{"formula": "Ti₂CSi", "sg": "Pmc2₁", "xc": "PET-OMAD-S (machine-learned potential)", "formation energy from the elements [eV atom⁻¹]": -0.60}
{"formula": "Hg3Zn5S8", "sg": "P3m1", "xc": "Stillinger-Weber (force field)", "Hill shear modulus [GPa]": 27.63, "Hill-averaged Young's modulus [GPa]": 74.94, "elastic modulus C11 [GPa]": 130.3, "elastic modulus C12 [GPa]": 67.66, "elastic modulus C13 [GPa]": 64.17, "elastic modulus C33 [GPa]": 127.8}
{"formula": "Au-Pd-In compound AuPdIn", "sg": "F4̄3m", "xc": "GGA-PBE", "near-Fermi-level density of states (DOS, window half-width ≈ 0.2 eV) [states/eV per atom]": 0.434, "average v_F [10⁵ m/s]": 9.651}
{"formula": "ordered LiCl₀.₅Br₀.₅", "sg": "P3m1", "case": "+2% biaxial strain in the (0001) plane", "xc": "GW (G₀W₀@PBEsol)", "calculated E_gap [eV]": 7.79}